Computed values

PBEsol gives Mo on an Al site at the Σ5 (310)[001] symmetric tilt grain boundary of θ-phase CuAl₂ (0.91 nm² per solute atom) (remark: not checked against measurements) a Rice-Wang change in the work of separation per solute atom (negative if embrittling) (solute at its most stable site on either fracture surface) of 0.16 eV.
RPBE//r2SCAN+rVV10 predicts that the reaction H2O(g) → OH* + H* (dissociative adsorption; OH goes to the In atom and H to the P atom) at two bonded surface atoms (bare In and bare P) on clean (111)A surface of InP with 2×2 reconstruction (A = 1.80 nm² per surface cell) (remark: not checked against measurements) has an adsorption energy before reaction (negative if bound) of -0.16 eV and a reaction energy (from the separated reactants to the product) of 0.03 eV.
TASK on r2SCAN geometries gives InAlP2 (P-4m2) with Ge on 3.12% of the P sites (6.8×10²⁰ cm⁻³) (ordered alloy, periodic array of neutral dopants, at the undoped r2SCAN lattice, no spin-orbit coupling) (remark: not checked against measurements; the valence band edge is ill-defined) a calculated mean energy of the minority-spin impurity band in the gap (above the valence band edge) of 0.57 eV, a calculated bottom of the minority-spin impurity band in the gap (above the valence band edge) of 0.48 eV, a calculated top of the minority-spin impurity band in the gap (above the valence band edge) of 0.73 eV, a filling of the minority-spin impurity band in the gap of 0.0 %, a share on Ge of the minority-spin impurity band in the gap of 28 % and a share on Ge's neighbors of the minority-spin impurity band in the gap of 25 %.
r²SCAN predicts that W substitutionals on Si sites at the (113) TB in C54 TiSi₂ (2.79 solutes/nm², a < b < c setting) has a shortest W-Si distance of 2.67 Å, a shortest W-Ti distance of 2.70 Å, a Bader charge of the W solute of -0.06 e and an expansion normal to the boundary, relative to the clean one of 0.11 Å.
r²SCAN gives N on O's site near the interface of amorphous HfO2 on amorphous In3GaZn2O8 (2.6 Å into the amorphous In3GaZn2O8 from interface 1, at a site bonded to 3 In + 1 Zn) (remark: one site in one model; a metastable level in HSE06; the glass itself may hold the carrier; includes a wider rearrangement of the stack; not converged with the cell's size; its depth differs with its charge; the same calculation in HSE06 missed its lab check) a transition level above valence band of amorphous In3GaZn2O8 (+4/+3) of 1.12 eV.
HSE06 predicts that interstitial O near the a-ZrO₂/a-Al₂O₃ interface (5.3 Å from interface 1 in a-ZrO₂, bonded to 3 Zr for q = +2 and to 3 Zr for q = -2) (remark: one site in one model) has a net spin moment (charge state 0) of 0.00 μB, a length of the O atom's shortest bond, to O (charge state 0) of 1.418 Å and an intrinsic atomic orbital (IAO) charge of the O atom (charge state 0) of -0.45 e.
HISS gives a Rh_Ti center in tetragonal strontium titanium trioxide (spin magnetic moments of 1 and 0 μB in charge states 0 and -1, respectively) (remark: depends on the cell's size; may include a distortion of the host itself; such values missed their lab check) a relaxation energy (charge 0, from the geometry of charge -1) of 0.93 eV, a Huang Rhys factor (charge 0, from the geometry of charge -1) of 22, an effective phonon energy (charge 0, along the 0/-1 configuration coordinate) of 33 meV, a relaxation energy (charge -1, from the geometry of charge 0) of 0.95 eV, a Huang Rhys factor (charge -1, from the geometry of charge 0) of 21 and an effective phonon energy (charge -1, along the 0/-1 configuration coordinate) of 36 meV.
r2SCAN+rVV10//rev-vdW-DF2 gives the reaction Ir(MeCp)(cod)* → Ir(cod)* + (MeCp)* on Ir(211) precovered with 7.7 NH per nm² (1.82 nm² cell, cod: 1,5-cyclooctadiene) (remark: the same calculation in rev-vdW-DF2 missed its lab check on clean surfaces' barriers; it binds differently on the clean surface) an energy of the transition state less that on the clean surface, both relative to the gas of 3.84 eV.
r2SCAN on r2SCAN+rVV10 geometries gives the adsorbed product of the step TiCl4 → TiCl3* + Cl* on bare r-TiO₂(110) (rutile phase) (coverage 0.87 × 10¹⁴ cm⁻²) (remark: the product may have lower forms) a shift of the vacuum level by the adsorbate (relative to the adsorbate-free surface) of 0.44 eV.
harmonic transition-state theory on rev-vdW-DF2 gives the reaction Al(CH3CH(CH2)CH3)2(iPr-amd)* → Al(CH3CH(CH2)CH3)(iPr-amd)* + CH3CH(CH2)CH3* on Al-terminated NiAl(100) (iPr-amd: N,N'-diisopropylacetamidinate) (remark: this method missed its lab check on barriers) a log10 of the forward rate constant in s⁻¹ (200 °C) of 7.4, a log10 of the forward rate constant in s⁻¹ (300 °C) of 8.4, a log10 of the forward rate constant in s⁻¹ (400 °C) of 9.0, a log10 of the backward rate constant in s⁻¹ (300 °C, per site at unit coverages) of -4.7 and a log10 of the reaction probability per collision from the gas (300 °C) of 0.0.
B3LYP-D4/C-PCM predicts that the first transition state in the aqueous cleavage of the In-O bond of In(OH)2(H2O)-OIn(OH)2(H2O) (a cluster model of In2O3) by HBr (3 further explicit waters, etchant at 1 mol/L, its parts already together, a path on which the metal first binds the new group; at this point: In-Br forms) has a magnitude of the imaginary frequency of 52 cm-1.
r²SCAN predicts that a Ga atom (bonded to 4 O; 3.31 Å from the defect) at an O vacancy holding one H (charge -1; as H on metal; the missing O was bonded to 2 Ga and 1 Zn; nearest metals Ga at 1.2 Å, Ga at 1.7 Å, Zn at 2.7 Å, Ga at 3.5 Å and Zn at 3.6 Å) in gallium zinc oxide (amorphous, 1 Ga per 1 Zn) (remark: such values missed their lab check; a learned potential made the glass; metals trap two of the electrons; the sign means little, as η is near 1) has a quadrupole coupling C_Q of ⁷¹Ga of -14.0 MHz and a field-gradient asymmetry η of 0.95.
BEEF-vdW on rev-vdW-DF2 geometries predicts that an ordered monolayer of the carboxylic acid C7H6O2 (R-COOH → RCOO* + ½ H2, R = phenyl) on bare θ-TaN(0001), ending in Ta (coverage 3.36 molecules nm⁻², 1 per surface cell) (remark: not checked against measurements) has a work function of the uncoated surface of 5.25 eV.
HSE06 on r2SCAN geometries gives Se-doped InAlP₂ (P4̅m2), 6.25% Se_P, 1.4×10²¹ cm⁻³ (ordered alloy phase, periodic dopants in the neutral charge state, undoped r2SCAN lattice vectors, spin-orbit effects omitted) (remark: this method missed its lab check) a calculated change in the band gap on doping (between the host-like band edges) of -0.026 eV.
RPBE on rescaled r2SCAN geometries gives a suspended (100)-oriented film, 0.84 nm in thickness, of ScAl in Pm3̄m, No. 221 (5-atomic-layer slab, Al termination on both surfaces, 300 K, current ∥ [010]) (remark: not checked against measurements) a ballistic conductance per width (Fermi level shifted by -0.2 eV) of 5.32 G₀/nm, a ballistic conductance per width (Fermi level shifted by -0.1 eV) of 5.34 G₀/nm, a ballistic conductance per width (Fermi level shifted by +0.1 eV) of 4.39 G₀/nm and a ballistic conductance per width (Fermi level shifted by +0.2 eV) of 3.75 G₀/nm.
PBEsol on HSE06 geometries gives Ir on Hf's site in monoclinic HfO2 in P21/c (charge 0, spin 1/2, about C1 symmetry, nucleus: Ir with 6 O at 1.94 to 2.13 Å, part of the defect and with the most spin) a net spin on the atom (in its Voronoi cell) of 0.657 electrons.